First-principles data

Formula; System; Theory; Remark; Internuclear distance of the oxygen-ruthenium bond [angstrom]; Δz above the uppermost heavy atom of the adsorbate-free surface [angstrom]
clean Pt(111); O atom (bonded to Ru) of intact adsorbed RuO4, at a coverage of 0.94/nm²; r²SCAN+rVV10; -; 1.68; 4.4
clean Al(111); O atom (bonded to Ru) of intact adsorbed RuO4, at a coverage of 0.91/nm²; r²SCAN+rVV10; at best metastable, as a reacted form is lower; 1.66; 4.6